DFT results

Compound & Symmetry & Case & Method & Remark & Result \\
\hline
BaFeNiP2 & C2 & point defect V_Fe⁰, 30-atom cell & r²SCAN & - & DOS within ~0.4 eV of EF 0.513 states/eV per atom; spin polarization near the Fermi level 5.30 %; total spin magnetic moment of the cell 1.418 μ_B; largest on-site spin moment 2.397 μ_B \\
Ba2MgPtO6 & Fm-3m & point defect Sn_Mg, 1 in 4 & HSE06 & doubtful: the cells may be in different spin or electronic states, so their differences needn't come from the stated change & DOS within ~0.4 eV of EF 0.315 states/eV per atom \\
CuInTe2 & R3m & point defect Te_In⁰, 28-atom cell & GGA-PBEsol & - & DOS within ~0.4 eV of EF 0.267 states/eV per atom \\
Sb3Te2Se2 & C2/m & point defect S_Te, 12.5% S & LDA & - & DOS within ~0.4 eV of EF 0.369 states/eV per atom \\